DFT results

- thulium-doped ZrO₂, monoclinic P21/c polymorph, 18.8% cation-site substitution, 4.69% of O sites vacant as compensation, cell and ions relaxed to zero stress, single Zr₂₆Tm₆O₆₁ SQS cell: LDA (remark: not checked against measurements; the polar phase is strongly distorted; the monoclinic phase is strongly distorted) energy relative to the polar Pca21 phase -5.7 meV per formula unit
- monoclinic P21/c ZrO₂ co-doped with Al (3.12%) and V (3.12%) on the cation sublattice, cell and ions relaxed to zero stress, single Zr₃₀AlVO₆₄ SQS cell: PBEsol (remark: not checked against measurements) energy relative to the polar Pca21 phase -51.0 meV per formula unit
- tetragonal (P42/nmc) ZrO2 with S on 3.12% of the anion sites, stress-free, Zr32O62S2 cell: HSE06 on r2SCAN+rVV10 geometries (remark: the same calculation in r2SCAN+rVV10 missed its lab check; the tetragonal cell is distorted, and is tetragonal only on average) energy relative to the polar Pca21 phase 33.1 meV per formula unit
- antipolar orthorhombic (Pbca) HfO2 with N on 1.56% of the anion sites and F on 1.56% of the anion sites, unstrained Hf₃₂O₆₂NF supercell: PBEsol (remark: not checked against measurements) energy relative to the polar Pca21 phase -15.1 meV per formula unit
- antipolar Pbca phase of ZrO₂ with Ge and Ce substituted on 6.25% and 6.25% of the cation sites, respectively, cell and ions relaxed to zero stress, single Zr₂₈Ge₂Ce₂O₆₄ SQS cell: LDA (remark: not checked against measurements) energy relative to the polar Pca21 phase 6.8 meV per formula unit
- antipolar orthorhombic (Pbca) Hf0.5Zr0.5O2 with C on 3.12% of the anion sites and compensating vacancies on 3.12% of the O sites, stress-free, one quasi-random Hf16Zr16C2O60 cell: r2SCAN+rVV10 (remark: not checked against measurements) energy relative to the polar Pca21 phase -7.6 meV per formula unit
- antipolar Pbca ZrO₂ co-doped with 3.12% Al on the cation sublattice and 1.56% H on the anion sublattice, cell and ions relaxed to zero stress, single Zr₃₁AlO₆₃H SQS cell: LDA (remark: not checked against measurements) energy relative to the polar Pca21 phase -6.7 meV per formula unit
- Hf₀.₅Zr₀.₅O₂ in the tetragonal P42/nmc structure with Tm replacing 12.5% of the cations, charge-balanced by vacancies on 3.12% of the O sites, cell and ions relaxed to zero stress, single Hf₁₄Zr₁₄Tm₄O₆₂ SQS cell: r2SCAN+rVV10 (remark: this method missed its lab check) energy relative to the polar Pca21 phase -15.1 meV per formula unit
- antipolar Pbca ZrO₂ co-doped with 6.25% Nb on the cation sublattice and 3.12% N on the anion sublattice, cell and ions relaxed to zero stress, single Zr₃₀Nb₂O₆₂N₂ SQS cell: LDA (remark: not checked against measurements) energy relative to the polar Pca21 phase -9.4 meV per formula unit
- Sr+Ta co-substituted Hf₀.₅Zr₀.₅O₂ with the tetragonal P42/nmc structure (cation-site fractions: 3.12% Sr, 6.25% Ta), cell and ions relaxed to zero stress, single Zr₁₅Hf₁₄Ta₂SrO₆₄ SQS cell: r2SCAN (remark: the same calculation in r2SCAN+rVV10 missed its lab check; the tetragonal cell is distorted, and is tetragonal only on average) energy relative to the polar Pca21 phase 35.0 meV per formula unit
- antipolar orthorhombic (Pbca) ZrO2 with Al on 6.25% of the cation sites, Si on 3.12% of the cation sites and compensating vacancies on 1.56% of the O sites, stress-free, one quasi-random Zr29Al2SiO63 cell: HSE06 on r2SCAN+rVV10 geometries (remark: not checked against measurements; the polar phase is strongly distorted) energy relative to the polar Pca21 phase 23.6 meV per formula unit
- yttrium- and hydrogen-doped tetragonal HfO₂ (space group P42/nmc) with Y on 3.12% of the cation sites and H on 1.56% of the anion sites, cell and ions relaxed to zero stress, single Hf₃₁YO₆₃H SQS cell: HSE06 on r2SCAN+rVV10 geometries (remark: the same calculation in r2SCAN+rVV10 missed its lab check) energy relative to the polar Pca21 phase 71.4 meV per formula unit
- antipolar Pbca phase of ZrO₂ with Sc and V substituted on 3.12% and 3.12% of the cation sites, respectively, cell and ions relaxed to zero stress, single Zr₃₀ScVO₆₄ SQS cell: r2SCAN+rVV10 (remark: not checked against measurements) energy relative to the polar Pca21 phase -4.8 meV per formula unit
- Ca-doped antipolar orthorhombic Pbca Hf₀.₇₅Zr₀.₂₅O₂ with 3.12% Ca on the cation sites and 1.56% charge-compensating O vacancies on the O sites, cell and ions relaxed to zero stress, single Hf₂₃Zr₈CaO₆₃ SQS cell: r2SCAN+rVV10 (remark: not checked against measurements) energy relative to the polar Pca21 phase -18.5 meV per formula unit
- Si+Sn co-substituted HfO₂ with the tetragonal P42/nmc structure (cation-site fractions: 6.25% Si, 6.25% Sn), cell and ions relaxed to zero stress, single Hf₂₈Si₂Sn₂O₆₄ SQS cell: LDA (remark: the same calculation in r2SCAN+rVV10 missed its lab check; the polar phase is strongly distorted; the tetragonal cell is distorted, and is tetragonal only on average) energy relative to the polar Pca21 phase -31.3 meV per formula unit
- monoclinic P21/c HfO₂ co-doped with Mg (6.25%) and Ta (12.5%) on the cation sublattice, cell and ions relaxed to zero stress, single Hf₂₆Ta₄Mg₂O₆₄ SQS cell: r2SCAN (remark: not checked against measurements) energy relative to the polar Pca21 phase -73.1 meV per formula unit